Relaxed structures from a DFT study of the etch step (*Si)GeH(OH)2 + H(g) → *Si• + GeH2(OH)2(g) (H• breaking the last Ge-Si back bond, from the Ge side) on Si(111), with one H on each top Si atom

They can include metastable forms, forms that only their symmetry keeps from distorting, and reference structures, such as a clean host or a free molecule. Many lattices were held, and may come from another functional. Learned potentials proposed many of the starting structures, and made any amorphous part.

A slab (1 Ge, 21 H, 2 O and 54 Si atoms, net moment 1 μB), relaxed in r2SCAN+rVV10 with the first 27 atoms held:
78
Lattice="11.531 0 0 -5.7655 9.9861 0 0 0 27.5" pbc="T T F"
H 1.922 1.11 6
H 5.765 1.11 6
H 9.609 1.11 6
H 0 4.438 6
H 3.844 4.438 6
H 7.687 4.438 6
H -1.922 7.767 6
H 1.922 7.767 6
H 5.766 7.767 6
Si 1.922 1.11 7.496
Si 5.765 1.11 7.496
Si 9.609 1.11 7.496
Si 0 4.438 7.496
Si 3.844 4.438 7.496
Si 7.687 4.438 7.496
Si -1.922 7.767 7.496
Si 1.922 7.767 7.496
Si 5.766 7.767 7.496
Si 0 0 8.28
Si 3.844 0 8.28
Si 7.687 0 8.28
Si -1.922 3.329 8.28
Si 1.922 3.329 8.28
Si 5.766 3.329 8.28
Si -3.844 6.657 8.28
Si 0 6.657 8.28
Si 3.844 6.657 8.28
Si 0.002 0 10.625
Si 3.846 0 10.623
Si -1.92 3.327 10.628
Si 1.924 3.327 10.626
Si 5.768 3.329 10.629
Si -3.842 6.659 10.625
Si 0.002 6.659 10.631
Si 3.844 6.66 10.634
Si 1.926 9.983 10.633
Si 0.004 2.217 11.41
Si 3.846 2.216 11.408
Si 7.69 2.217 11.415
Si -1.921 5.548 11.409
Si 1.923 5.544 11.415
Si 5.769 5.55 11.413
Si -3.84 8.878 11.403
Si 0.001 8.879 11.416
Si 3.852 8.878 11.425
Si -3.84 8.875 13.748
Si 0.006 2.212 13.761
Si 3.846 2.206 13.758
Si 7.693 2.216 13.766
Si 1.925 5.548 13.772
Si -1.924 5.552 13.758
Si 5.776 5.557 13.765
Si 0.004 8.874 13.773
Si 3.857 8.875 13.784
Si 1.926 1.101 14.528
Si 5.772 1.108 14.528
Si 9.616 1.111 14.532
Si -0.004 4.434 14.511
Si 3.855 4.429 14.497
Si 7.693 4.435 14.525
Si -1.923 7.769 14.524
Si 1.931 7.768 14.479
Si 5.781 7.771 14.54
H 1.929 1.091 16.021
H 5.762 1.115 16.023
H 9.625 1.124 16.027
H -0.039 4.436 16.011
H 7.694 4.44 16.021
H -1.936 7.767 16.018
H 5.817 7.786 16.03
Ge 3.789 4.498 16.877
H 1.532 4.054 17.169
O 3.681 6.264 17.193
H 0.928 6.846 17.546
O 2.342 3.71 17.566
H 4.923 3.879 17.702
H 0.25 6.843 17.859
H 3.701 6.464 18.136

A free molecule (1 Ge, 4 H and 2 O atoms), relaxed in r2SCAN+rVV10:
7
pbc="F F F"
Ge 0.395 -0.093 0.308
H 1.531 -1.014 -0.118
O 0.243 1.315 -0.766
H 0.218 1.056 -1.693
O -1.045 -1.125 0.153
H -1.847 -0.667 0.423
H 0.505 0.527 1.694

A slab (1 Ge, 21 H, 2 O and 54 Si atoms, net moment 1 μB), relaxed in r2SCAN+rVV10 with the first 27 atoms held:
78
Lattice="11.531 0 0 -5.7655 9.9861 0 0 0 27.5" pbc="T T F"
H 1.922 1.11 6
H 5.765 1.11 6
H 9.609 1.11 6
H 0 4.438 6
H 3.844 4.438 6
H 7.687 4.438 6
H -1.922 7.767 6
H 1.922 7.767 6
H 5.766 7.767 6
Si 1.922 1.11 7.496
Si 5.765 1.11 7.496
Si 9.609 1.11 7.496
Si 0 4.438 7.496
Si 3.844 4.438 7.496
Si 7.687 4.438 7.496
Si -1.922 7.767 7.496
Si 1.922 7.767 7.496
Si 5.766 7.767 7.496
Si 0 0 8.28
Si 3.844 0 8.28
Si 7.687 0 8.28
Si -1.922 3.329 8.28
Si 1.922 3.329 8.28
Si 5.766 3.329 8.28
Si -3.844 6.657 8.28
Si 0 6.657 8.28
Si 3.844 6.657 8.28
Si 3.844 0.004 10.619
Si 1.925 3.324 10.622
Si 5.765 3.324 10.623
Si 9.608 3.328 10.625
Si -3.841 6.656 10.623
Si -0.002 6.658 10.619
Si 3.845 6.67 10.642
Si 1.935 9.98 10.643
Si 5.75 9.977 10.643
Si 0.002 2.218 11.399
Si 3.846 2.217 11.414
Si 7.686 2.219 11.408
Si -1.919 5.546 11.405
Si 1.92 5.545 11.388
Si 5.769 5.544 11.398
Si -3.841 8.878 11.394
Si -0.002 8.878 11.39
Si 3.842 8.873 11.496
Si 0.012 2.227 13.74
Si 1.913 5.538 13.725
Si 5.782 5.526 13.74
Si -3.815 8.883 13.734
Si -0.012 8.885 13.725
Si 3.85 2.208 13.767
Si 7.676 2.228 13.753
Si -1.922 5.545 13.751
Si 3.842 8.874 14.11
Si 1.921 1.107 14.519
Si 5.773 1.101 14.532
Si 0.003 4.436 14.509
Si 3.839 4.44 14.486
Si 7.698 4.435 14.531
Si 5.857 7.721 14.53
Si -1.91 7.764 14.508
Si 9.613 1.2 14.558
Si 1.833 7.719 14.552
H 3.838 8.833 15.699
H 1.912 1.097 16.014
H 5.776 1.067 16.023
H 9.621 1.385 16.04
H 0.019 4.436 16.004
H 7.707 4.451 16.022
H 1.656 7.628 16.029
H 6.039 7.639 16.017
H -1.908 7.783 16.003
Ge 3.822 4.547 16.861
H 4.601 6.731 17.054
O 5.325 3.694 17.337
O 3.884 6.229 17.463
H 2.626 3.976 17.633
H 5.421 3.649 18.295

A slab (1 Ge, 21 H, 2 O and 54 Si atoms, net moment 1 μB), relaxed in r2SCAN+rVV10 with the first 27 atoms held:
78
Lattice="11.531 0 0 -5.7655 9.9861 0 0 0 27.5" pbc="T T F"
H 1.922 1.11 6
H 5.765 1.11 6
H 9.609 1.11 6
H 0 4.438 6
H 3.844 4.438 6
H 7.687 4.438 6
H -1.922 7.767 6
H 1.922 7.767 6
H 5.766 7.767 6
Si 1.922 1.11 7.496
Si 5.765 1.11 7.496
Si 9.609 1.11 7.496
Si 0 4.438 7.496
Si 3.844 4.438 7.496
Si 7.687 4.438 7.496
Si -1.922 7.767 7.496
Si 1.922 7.767 7.496
Si 5.766 7.767 7.496
Si 0 0 8.28
Si 3.844 0 8.28
Si 7.687 0 8.28
Si -1.922 3.329 8.28
Si 1.922 3.329 8.28
Si 5.766 3.329 8.28
Si -3.844 6.657 8.28
Si 0 6.657 8.28
Si 3.844 6.657 8.28
Si -0.001 0.006 10.626
Si 3.843 0.004 10.63
Si 7.684 -0.001 10.625
Si -1.918 3.325 10.628
Si 1.93 3.331 10.634
Si 5.771 3.326 10.625
Si 0.003 6.652 10.631
Si 3.846 6.663 10.624
Si 7.686 6.656 10.625
Si 0.007 2.223 11.422
Si 3.855 2.225 11.427
Si 7.691 2.216 11.415
Si -1.927 5.545 11.408
Si 5.757 5.542 11.412
Si 1.936 5.551 11.422
Si -3.847 8.874 11.403
Si -0.003 8.873 11.408
Si 3.843 8.881 11.409
Si -3.86 8.86 13.745
Si 0.022 2.229 13.775
Si 3.869 2.188 13.78
Si 7.691 2.206 13.765
Si -1.948 5.544 13.753
Si 5.733 5.534 13.76
Si 1.91 5.584 13.775
Si -0.015 8.871 13.754
Si 3.834 8.891 13.756
Si 1.933 1.085 14.525
Si 5.783 1.087 14.544
Si 9.627 1.12 14.526
Si 7.659 4.426 14.517
Si -0.015 4.459 14.517
Si -1.939 7.76 14.516
Si 1.913 7.794 14.535
Si 5.74 7.759 14.51
Si 3.633 4.319 14.783
H 2.573 3.693 15.745
H 1.938 1.06 16.018
H 5.79 1.064 16.035
H 9.621 1.107 16.021
H 7.684 4.423 16.012
H -0.027 4.479 16.014
H -1.943 7.764 16.011
H 1.913 7.795 16.029
H 5.751 7.802 16.003
Ge 4.518 4.835 16.986
H 5.752 5.694 17.283
O 4.75 3.176 17.62
H 2.398 5.198 17.841
O 3.24 5.659 17.922
H 5.187 3.178 18.478
